First-principles data

crystal & case & functional & remark & segregation energy from interstitial solution in bulk tungsten to the energetically most favourable site (negative if bound) [eV] \\
\hline
B at the Σ5 (001) twist boundary in body-centred cubic W & one solute atom per 1.00 nm² & PBEsol & the same calculation in r2SCAN missed its lab check & -4.32 \\